Simulation summary

(110) L21-Ni2TiAl surface by RPBE → ΔE_N (RPBE) -1.56 eV
MgSnSb2 in I-42d by r2SCAN → magnetic moment 0.00 μB per atom
TmPt2Cu intermetallic in P4/mmm, no. 123, (111) face, sites: 1 by RPA, on RPBE's structures → RPA adsorption energy of O -0.18 eV, E_ads^RPA(CO) -1.00 eV, E_ads(O) − E_ads(CO) (RPA) 0.81 eV
Sr2YNbO6 (strontium yttrium niobium oxide) in P2_1/c, no. 14 by r2SCAN → separation between the self-trapped electron level and the bottom of the conduction band 1.21 eV, self-trapping energy EST for electrons 0.33 eV, self-trapping energy of a metal- or metalloid-centered electron polaron 0.33 eV
rock-salt HfC in Fm-3m, (100) surface, sites: 1 by the study of adsorption in the RPA (on RPBE's orbitals and r²SCAN's structures) → RPA adsorption energy of H -0.39 eV, E_ads^RPA(CH3) 0.45 eV, E_ads(H) − E_ads(CH3) (RPA) -0.85 eV
hcp La in P6_3/mmc, no. 194, no spin by r2SCAN → E_f 0.03 eV atom⁻¹
Ta4Sn intermetallic in C2/m, no. 12 by r2SCAN → ρ 14.95 g cm⁻³, energy relative to competing phases 127 meV per atom, E_coh per atom 6.98 eV atom⁻¹, density of states at the Fermi energy 0.83 per eV per atom
V5Se8 (vanadium selenide) in C2/m, no. 12 by r²SCAN+rVV10 → ρ 5.69 g cm⁻³, energy relative to competing phases -18 meV per atom, E_coh per atom 4.55 eV atom⁻¹, density of states at the Fermi energy 0.06 per eV per atom